Simulation summary

In3Se2S (space group Cm) by PBE+D4 -> average electron effective mass 0.08 m₀
2H-AlP by PBEsol -> average electron effective mass 0.32 m₀
In3GaSe4 (space group P3m1, trigonal), uniaxial [0001] strain of +1%, laterally clamped by r2SCAN+D3(BJ) -> average electron effective mass 0.12 m₀
YInGa2O6 (space group P-3m1, trigonal), +3% (0001) biaxial strain, out-of-plane dimension fixed by PBEsol -> average electron effective mass 0.27 m₀
GaAlO3 (space group Cm), +1.2% shear strain between [001] and [010] by PBE -> average electron effective mass 0.31 m₀
MoSeTe (space group P-6m2, hexagonal) by LDA (VWN) (remark: doubtful) -> average electron effective mass 0.46 m₀
α-NaAlO2 (space group R-3m), -0.5% uniaxial strain along [1-100] by PBE+D3 -> average electron effective mass 0.40 m₀
Cd3HgZn2S6 (space group Cm) by r2SCAN -> average electron effective mass 0.15 m₀
Na2Si2O5 (space group Ccc2) by GLLB-SC -> average electron effective mass 0.57 m₀
CdZnIn4O8 (space group F-43m, cubic) by LDA -> average electron effective mass 0.16 m₀
PbZrO3 (space group Pnma, orthorhombic), +3% uniaxial strain parallel to [010] by PBE -> average electron effective mass 0.40 m₀
MgCl2 (space group P42/mnm), +1% biaxial strain in the (001) plane by PBEsol -> average electron effective mass 0.37 m₀
Cu2BiSbS4 (space group P21/m), -1.2% uniaxial strain along [010] by PBE -> average electron effective mass 0.48 m₀
TaNbO5 (space group P21/m, monoclinic), biaxially strained by -1.5% in the (001) plane by PBE -> average electron effective mass 0.50 m₀
α-GaPO4 by GLLB-SC -> average electron effective mass 0.54 m₀
ScYAl2O6 (space group P-3m1) by PBEsol -> average electron effective mass 0.42 m₀